At the MACE-MPA-0 (machine-learned potential) level, Cu₇Mn in I4/mmm shows an elastic-constant Debye temperature TD of 350.8 K. According to HSE06, CoB (cobalt monoboride) in Pnma has a G_VRH of 178.6 GPa, a Hill Young's modulus EH of 456.5 GPa, a ν_VRH of 0.278, a speed of sound (longitudinal, polycrystalline) of 8.628 km/s, a transverse sound velocity vt of the polycrystalline aggregate of 4.782 km/s and an elastic-constant Debye temperature TD of 813.3 K. Experiment gives it a Debye temperature of 696 K (calorimetric, low-temperature specific heat). At the LDA level, RuB in P-6m2 shows a N(E) within ~0.2 eV of EF of 0.265 states/eV per atom and an average vF of 6.823 10⁵ m/s. According to r²SCAN, vacancy-ordered double perovskite Cs2SnCl6 in Fm-3m has a bulk modulus B of 12 GPa.